- Co₃Ge₂ (P6̄m2), (112̄0) surface, 7.7 Å thin film: DFT-PBE calculated band gap 0.0 eV
- titanium monosulfide (P6̄m2), (112̄0) surface, 6.5 Å thin film: DFT (LDA) surface energy 2.2 J/m2
- scheelite-type barium tungstate, (001) surface, 9.7 Å thin film: DFT-PBE electron affinity 2.4 eV
- HfSnS₄ (Imma), (110) surface, 5.1 Å thin film: DFT-PBE ionization potential 6.0 eV
- cadmium sulfide (I4̄m2), substitutional arsenic on the sulfur site, -0.5% biaxial strain in the (001) plane, 1/16 doping: revTPSS (remark: doubtful: it includes the strain energy of another functional's geometry) substitution energy 2.4 eV
- hcp Fe (P63/mmc), (10-10) surface, 8.5 Å film: revPBE (remark: doubtful) density of states within about 0.2 eV of the Fermi level 1.900 states/eV per atom
- LiCdPtSn (F-43m), (110) surface, 9.2 Å film: DFT-r2SCAN density of states within about 0.2 eV of the Fermi level 0.305 states/eV per atom
- SnGeSe₄ (P2/m), atomically thin sheet, layer number N = 1: PBE+D3(BJ) electron affinity 5.5 eV
- NiBi₂TiS₆ (R3), substitutional lead on the bismuth site (site 2 of 2), 1 out of 8: DFT-PBEsol (remark: not the ground state) lattice constant a 6.555 Å, lattice constant c 16.30 Å, mean distance from the doped site to its 6 nearest neighbours 2.865 Å, change in volume per atom -0.609 %
- tin dioxide (Pbca), neutral native tin interstitial, supercell of 48 atoms, under tin-rich conditions: PBE+D3 (remark: doubtful: it includes the strain energy of another functional's geometry) formation energy 4.4 eV
- TiTaNbC₃ (P3m1), substitutional molybdenum on the tantalum site, 1 out of 4: DFT-PBE density of states within about 0.4 eV of the Fermi level 0.337 states/eV per atom
- Y₂Sc₂InN₅ (C2/m), (100) surface, 14.1 Å thin film: PET-OMat-S+D3(BJ) (machine-learned potential) surface energy 3.0 J/m2